DFT results

HISS + transition-state theory with a kT/h prefactor gives a Ge dangling bond back-bonded to three O atoms near the GeO2/Ge(001) interface (3.7 Å into the amorphous GeO2 from interface 2, total charge 0, reaction: Ge-H + H′2 → Ge-H′ + HH′) (remark: one path at one site in one model; not checked against measurements) a decadic logarithm of the forward rate constant in 1/s, corrected for zero-point energy, at 125 °C of -30.7 and a decadic logarithm of the forward rate constant in 1/s, corrected for zero-point energy, at 400 °C of -12.7.
r²SCAN+rVV10 + transition-state theory with a kT/h prefactor predicts that a C DB backed by three Si atoms near the interface of SiO2 with the polar faces of 4H-SiC, interface model 3 (0.7 Å into the 4H-SiC from interface 2, the C face, (000-1), of 4H-SiC against SiO2, total charge 0, reaction: C• + H2 → C-H + H) (remark: one path at one site in one model; the same calculation in HSE06 missed its lab check) has a decadic logarithm of the forward rate constant in 1/s, corrected for zero-point energy, at 125 °C of 10.6 and a decadic logarithm of the forward rate constant in 1/s, corrected for zero-point energy, at 400 °C of 11.8.
HISS + transition-state theory with a kT/h prefactor gives a regular In-O bond near the interface of amorphous Al2O3 on amorphous In3GaZn2O8 (3.3 Å into the amorphous In3GaZn2O8 from interface 2, total charge 0, reaction: In-O + H2O → In-OH + H-O) (remark: one path at one site in one model; an end point may not be fully relaxed; not checked against measurements) a decadic logarithm of the forward rate constant in 1/s, corrected for zero-point energy, at 125 °C of 9.3, a decadic logarithm of the forward rate constant in 1/s, corrected for zero-point energy, at 400 °C of 11.0, a log10(k_rev/s⁻¹) with zero-point energy correction at 125 °C of 3.0 and a log10(k_rev/s⁻¹) with zero-point energy correction at 400 °C of 7.3.
HISS + transition-state theory with a kT/h prefactor gives near-interface oxygen vacancy in a-HfO2/a-InGa3Zn2O8 (2.5 Å into the amorphous InGa3Zn2O8 from interface 1, total charge 0, reaction: the O vacancy + H2 → 2 H on its cations) (remark: one path at one site in one model; not checked against measurements) a decadic logarithm of the forward rate constant in 1/s, corrected for zero-point energy, at 125 °C of -4.2, a decadic logarithm of the forward rate constant in 1/s, corrected for zero-point energy, at 400 °C of 3.0, a log10(k_rev/s⁻¹) with zero-point energy correction at 125 °C of -6.0 and a log10(k_rev/s⁻¹) with zero-point energy correction at 400 °C of 1.9.